Computed values

scalar-relativistic Hartree-Fock predicts that a free pair of neutral hydrogen and molybdenum atoms (head-on impact, CM-frame energies, lowest electronic state obtained) (remark: not checked against measurements) has a distance of closest approach (at 1000 eV) of 0.1851 Å and a distance of closest approach (at 3000 eV) of 0.0986 Å.
scalar-relativistic MP2 predicts that an isolated pair of neutral K and Ir atoms (lowest electronic state found, head-on collision, by centre-of-mass energy) (remark: not checked against measurements) has a distance of closest approach (at 300 eV) of 0.844 Å, a distance of closest approach (at 1000 eV) of 0.616 Å and a distance of closest approach (at 3000 eV) of 0.4362 Å.
scalar-relativistic r2SCAN gives a free pair of neutral gallium and lead atoms (head-on impact, CM-frame energies, lowest electronic state obtained) (remark: not checked against measurements) a distance of closest approach (at 300 eV) of 0.928 Å, a distance of closest approach (at 1000 eV) of 0.685 Å and a distance of closest approach (at 3000 eV) of 0.504 Å.
scalar-relativistic LDA gives a free pair of neutral phosphorus and osmium atoms (head-on impact, CM-frame energies, lowest electronic state obtained) (remark: not checked against measurements) a distance of closest approach (at 1000 eV) of 0.576 Å and a distance of closest approach (at 3000 eV) of 0.4057 Å.
scalar-relativistic CCSD(T) predicts that a free pair of neutral oxygen and lutetium atoms (head-on impact, CM-frame energies, lowest electronic state obtained) (remark: not checked against measurements) has a distance of closest approach (at 1 eV) of 1.350 Å, a distance of closest approach (at 3 eV) of 1.312 Å, a distance of closest approach (at 10 eV) of 1.215 Å, a distance of closest approach (at 30 eV) of 1.060 Å, a distance of closest approach (at 100 eV) of 0.856 Å and a distance of closest approach (at 300 eV) of 0.669 Å.
scalar-relativistic LDA gives a free pair of neutral potassium and cadmium atoms (head-on impact, CM-frame energies, lowest electronic state obtained) (remark: not checked against measurements) a distance of closest approach (at 1000 eV) of 0.589 Å and a distance of closest approach (at 3000 eV) of 0.3999 Å.
scalar-relativistic MP2 gives a free pair of neutral xenon and barium atoms (head-on impact, CM-frame energies, lowest electronic state obtained) (remark: not checked against measurements) a distance of closest approach (at 1 eV) of 2.917 Å, a distance of closest approach (at 3 eV) of 2.546 Å, a distance of closest approach (at 10 eV) of 2.150 Å, a distance of closest approach (at 30 eV) of 1.791 Å, a distance of closest approach (at 100 eV) of 1.394 Å and a distance of closest approach (at 300 eV) of 1.053 Å.
scalar-relativistic CCSD(T) gives a free pair of neutral yttrium and hafnium atoms (head-on impact, CM-frame energies, lowest electronic state obtained) (remark: not checked against measurements; lacks spin-orbit coupling, which matters here) a distance of closest approach (at 10 eV) of 1.697 Å, a distance of closest approach (at 30 eV) of 1.461 Å and a distance of closest approach (at 100 eV) of 1.179 Å.
scalar-relativistic PBE0 gives an isolated pair of neutral Co and Ge atoms (lowest electronic state found, head-on collision, by centre-of-mass energy) (remark: not checked against measurements) a distance of closest approach (at 1 eV) of 1.696 Å, a distance of closest approach (at 3 eV) of 1.610 Å, a distance of closest approach (at 10 eV) of 1.441 Å, a distance of closest approach (at 30 eV) of 1.232 Å, a distance of closest approach (at 100 eV) of 0.992 Å and a distance of closest approach (at 300 eV) of 0.774 Å.
scalar-relativistic r2SCAN predicts that a free pair of neutral oxygen and sulfur atoms (head-on impact, CM-frame energies, lowest electronic state obtained) (remark: not checked against measurements) has a distance of closest approach (at 1 eV) of 1.141 Å, a distance of closest approach (at 3 eV) of 1.110 Å, a distance of closest approach (at 10 eV) of 1.032 Å, a distance of closest approach (at 30 eV) of 0.911 Å, a distance of closest approach (at 100 eV) of 0.735 Å and a distance of closest approach (at 300 eV) of 0.528 Å.
scalar-relativistic Hartree-Fock predicts that a free pair of neutral helium and neon atoms (head-on impact, CM-frame energies, lowest electronic state obtained) (remark: the same calculation in r2SCAN missed its lab check on noble gases' repulsion below 80 eV) has a distance of closest approach (at 1000 eV) of 0.139 Å and a distance of closest approach (at 3000 eV) of 0.0653 Å.
scalar-relativistic PBE0 gives a free pair of neutral calcium and tellurium atoms (head-on impact, CM-frame energies, lowest electronic state obtained) (remark: not checked against measurements) a distance of closest approach (at 1000 eV) of 0.606 Å and a distance of closest approach (at 3000 eV) of 0.4146 Å.
scalar-relativistic Hartree-Fock predicts that a free pair of neutral chromium and selenium atoms (head-on impact, CM-frame energies, lowest electronic state obtained) (remark: not checked against measurements) has a distance of closest approach (at 1000 eV) of 0.548 Å and a distance of closest approach (at 3000 eV) of 0.3844 Å.
scalar-relativistic CCSD(T) predicts that a free pair of neutral selenium and silver atoms (head-on impact, CM-frame energies, lowest electronic state obtained) (remark: not checked against measurements) has a distance of closest approach (at 1 eV) of 1.865 Å, a distance of closest approach (at 3 eV) of 1.770 Å, a distance of closest approach (at 10 eV) of 1.592 Å, a distance of closest approach (at 30 eV) of 1.375 Å, a distance of closest approach (at 100 eV) of 1.120 Å and a distance of closest approach (at 300 eV) of 0.894 Å.
scalar-relativistic PBE0 gives a free pair of neutral fluorine and bismuth atoms (head-on impact, CM-frame energies, lowest electronic state obtained) (remark: not checked against measurements) a distance of closest approach (at 300 eV) of 0.750 Å, a distance of closest approach (at 1000 eV) of 0.527 Å and a distance of closest approach (at 3000 eV) of 0.3573 Å.
scalar-relativistic CCSD(T) predicts that a free pair of neutral iodine and mercury atoms (head-on impact, CM-frame energies, lowest electronic state obtained) (remark: not checked against measurements) has a distance of closest approach (at 1000 eV) of 0.782 Å and a distance of closest approach (at 3000 eV) of 0.574 Å.